DFT results

We ran harmonic transition-state theory on RPBE//rev-vdW-DF2 on the elementary step CH2CH* + * → C2H2* + H* on Cu(111) and found that its log10(k_1/s⁻¹), forward step, T = 200 °C is 3.7, its log10(k_1/s⁻¹), forward step, T = 300 °C is 5.3, its log10(k_1/s⁻¹), forward step, T = 400 °C is 6.4 and its log10 k_b (s⁻¹ per site, unit coverages) at 300 °C is 6.1.
When AlH2(acac) adsorbed on Al-terminated RuAl(100) (acac: acetylacetonate) is calculated with optB88-vdW//rev-vdW-DF2 (remark: the same calculation in rev-vdW-DF2 missed its lab check on binding energies), the Gibbs free energy change on adsorption (harmonic) at 200 °C and 10 Pa is -1.41 eV, the Gibbs free energy change on adsorption (harmonic) at 300 °C and 10 Pa is -1.07 eV and the Gibbs free energy change on adsorption (harmonic) at 400 °C and 10 Pa is -0.74 eV.
We ran transition-state theory on HSE06-D3(BJ)//r²SCAN+rVV10 on the reaction O-H* + MoOF4 → O-MoOF3* + HF at a full inhibitor layer of bis(dimethylamino)dimethylsilane (bound by SiMe2(NMe2)2 + H* → SiC4H12N* + C2H7N; 2.1 per nm²) on a-SiO2 with a surface OH coverage of 4.1 per nm² (supercell area 1.45 nm², p_gas = 10 Pa) (remark: not checked against measurements; one patch of a glass that a learned potential made; the slab has a lower form; with estimated vibrations) and found that its log10 of the net turnover frequency in s⁻¹ at 250 °C, neglecting competing reactions is -3.7, its log10 of the net turnover frequency in s⁻¹ at 400 °C, neglecting competing reactions is -3.1 and its log10 of the net turnover frequency in s⁻¹ at 550 °C, neglecting competing reactions is -2.7.
When V_{O}–Al_{La} in hexagonal lanthana (most favourable atomic arrangement for each defect charge) is calculated with DD-r²SCAN (remark: not checked against measurements), the (2+/1+) defect level above the top of the valence band is 4.16 eV, the pressure coefficient of the energy separation from the VBM up to the (+2/+1) level is 0 meV/GPa and the shift per unit pressure of the (+2/+1) trap depth measured from the conduction band edge, E_C − E_T is 3 meV/GPa.